DFT results

With PBE0-D3(BJ)//ωB97X-D3(BJ), we obtain for the gas-phase electron-impact dissociative ionization e + VBr3 → VBr2⁺ + Br + 2e (remark: not checked against measurements) a thermodynamic threshold energy at 0 K of 11.69 eV.
With DD-r2SCAN, we obtain for As_i in Si-I (lowest-energy configuration for each charge state) a transition level ε(0/-1) measured from the VBM of 0.73 eV, a pressure derivative of the (0/-1) level position above the valence-band maximum of -9 meV/GPa and a pressure coefficient of EC − ε(0/-1) of -8 meV/GPa.
Calculations on the sublimation Zn2(C14H25N2Si)2(Me)2(s) → Zn2(C14H25N2Si)2(Me)2(g) (C14H25N2Si has SMILES CC(C)C(C)(C)[Si](C)(C)[N-]Cc1ccccn1) (molecular crystal, space group P21/c, 2 formula units per primitive cell) with r2SCAN+rVV10//rev-vdW-DF2 (remark: the same calculation in rev-vdW-DF2 missed its lab check on differences between like compounds) yield a vibrationless sublimation energy Δ_subE at 0 K of 213.2 kJ/mol and a ΔH_sub(298 K) estimated as ΔE_static − 2RT of 208.2 kJ/mol.
Calculations on gamma-Co2Zn11 with optB88-vdW//rev-vdW-DF2 (remark: only collinear orders in a small cell were searched) yield a net magnetic moment per f.u. of 0.52 Bohr magnetons and a largest site-resolved magnetic moment of 0.24 Bohr magnetons.